Simulation summary

fluorinated (-111) surface of monoclinic ZrO2 with 18.0 F atoms per nm², reaction ZrH3* + F* + SiH4(g) → ZrH4* + SiH3F(g) at a top Zr atom (originally bonded to already come out onto the surface, 6.4 Å from its site, and has 6 F), for a reconstructed variant of the surface, lateral cell area 1.33 nm²
functional: r2SCAN+rVV10
remark: not checked against measurements; includes a rearrangement of the surface; the surface has many rebuilt forms, and lower ones may exist; the surface is metastable, as it has a lower form
ΔE_uptake of the ligand: 0.98 eV

amorphous Al2O3 with 7.2 F per nm², reaction AlBr* + F* + HBr(g) → AlBr2* + HF(g) at a top Al atom (originally bonded to 2 O and 2 F), 1.11 nm² cell
functional: HSE06-D3(BJ)//r2SCAN+rVV10
remark: not checked against measurements; a state may be metastable; one patch of a glass that a learned potential made; the surface is metastable, as it has a lower form
ΔE_uptake of the ligand: 0.17 eV

amorphous HfO2 surface with an F coverage of 6.7 nm⁻², reaction Hf(acac)3* + F* + Hacac(g) → Hf(acac)4* + HF(g) at a top Hf atom (originally bonded to 5 F and 1 O), in-plane supercell area: 1.19 nm2
functional: r2SCAN+rVV10
remark: not checked against measurements; a state may be metastable; crowded by its periodic images; one patch of a glass that a learned potential made; the surface is metastable, as it has a lower form
ΔE_uptake of the ligand: 0.26 eV

NiCl2(10-14), reaction Ni* + Cl* + Htfac(g) → Ni(tfac)* + HCl(g) (tfac = trifluoroacetylacetonate) at a top Ni atom (originally bonded to 5 Cl), 1.44 nm² cell
functional: ωB97M-V//r2SCAN+rVV10
remark: not checked against measurements
ΔE_uptake of the ligand: 0.10 eV

clean monoclinic ZrO2(-111) surface, reaction Zr* + Hacac(g) → Zr(acac)* + H* (on O) at a top Zr atom (originally bonded to 6 O), in-plane supercell area: 1.33 nm2
functional: ωB97M-V//r2SCAN+rVV10
remark: not checked against measurements
ΔE_uptake of the ligand: -2.87 eV

β-ZrF4(-111), reaction Zr* + CO(g) → Zr(CO)* at a top Zr atom (originally bonded to 6 F), 1.80 nm² cell
functional: RPBE//r2SCAN+rVV10
remark: not checked against measurements
ΔE_uptake of the ligand: 0.19 eV

surface-fluorinated β-Ga2O3(010), 11.6 F nm⁻², reaction Ga* + F* + Hacnac(g) → Ga(acnac)* + HF(g) (acnac = 4-iminopent-2-en-2-olate) at a top Ga atom (originally bonded to 3 F and 2 O), in-plane supercell area: 1.37 nm2
functional: rev-vdW-DF2//r2SCAN+rVV10
remark: not checked against measurements; the surface is metastable, as it has a lower form
ΔE_uptake of the ligand: -1.16 eV

GaF3 (01-12) with one GaF3 unit added, reaction Ga* + F* + SiCl4(g) → GaCl* + SiFCl3(g) at the added Ga atom (originally bonded to 6 F), in-plane supercell area: 2.01 nm2
functional: ωB97M-V//r2SCAN+rVV10
remark: not checked against measurements
ΔE_uptake of the ligand: -0.88 eV

SnF4(001), reaction Sn(NMe2)* + F* + Ga(NMe2)3(g) → Sn(NMe2)2* + GaF(NMe2)2(g) at a top Sn atom (originally bonded to 6 F), in-plane supercell area: 1.65 nm2
functional: RPBE//r2SCAN+rVV10
remark: not checked against measurements; a state may be metastable
ΔE_uptake of the ligand: 0.24 eV

LaF3(0001), reaction La(C2H5)2* + F* + Zn(C2H5)2(g) → La(C2H5)3* + ZnF(C2H5)(g) at a top La atom (originally bonded to 9 F), in-plane supercell area: 1.33 nm2
functional: HSE06-D3(BJ)//r2SCAN+rVV10
remark: not checked against measurements; a state may be metastable
ΔE_uptake of the ligand: 2.96 eV

clean wurtzite ZnO(10-10) surface, reaction ZnCl2(CO)* + CO(g) → ZnCl2(CO)2* at a top Zn atom (originally bonded to 3 O), in-plane supercell area: 1.34 nm2
functional: ωB97M-V//r2SCAN+rVV10
remark: not checked against measurements; a state may be metastable
ΔE_uptake of the ligand: -0.08 eV

amorphous SiO2 with 1.4 free OH per nm², reaction Si* + Hacnac(g) → Si(acnac)* + H* (on O) (acnac = 4-iminopent-2-en-2-olate) at a top Si atom (originally bonded to 4 O), 1.45 nm² cell
functional: HSE06-D3(BJ)//r2SCAN+rVV10
remark: not checked against measurements; a state may be metastable; one patch of a glass that a learned potential made; the site is in a strained three-membered ring; the surface is metastable, as it has a lower form
ΔE_uptake of the ligand: -2.06 eV

HfF4(100), reaction Hf(NMe2)* + F* + HNMe2(g) → Hf(NMe2)2* + HF(g) at a top Hf atom (originally bonded to 6 F), 1.52 nm² cell
functional: RPBE//r2SCAN+rVV10
remark: not checked against measurements; a state may be metastable
ΔE_uptake of the ligand: 1.77 eV

CoCl2(10-14) with one added CoCl2 unit, reaction Co(py)* + pyridine(g) → Co(py)2* (py = pyridine) at the added Co atom (originally bonded to 4 Cl), 1.49 nm² cell
functional: HSE06-D3(BJ)//r2SCAN+rVV10
remark: not checked against measurements
ΔE_uptake of the ligand: -0.76 eV

surface-fluorinated bixbyite In2O3(111) (F coverage: 3.4 atoms/nm²), reaction In* + F* + H(Me2amd)(g) → In(Me2amd)* + HF(g) (Me2amd = N,N'-dimethylacetamidinate) at a top In atom (originally bonded to 3 O and 3 F), in-plane supercell area: 1.78 nm2
functional: r2SCAN+rVV10
remark: not checked against measurements; a state may be metastable
ΔE_uptake of the ligand: 0.10 eV

ZnF2(110), reaction Zn* + PMe3(g) → Zn(PMe3)* at a top Zn atom (originally bonded to 5 F), in-plane supercell area: 1.65 nm2
functional: HSE06-D3(BJ)//r2SCAN+rVV10
remark: not checked against measurements
ΔE_uptake of the ligand: -1.90 eV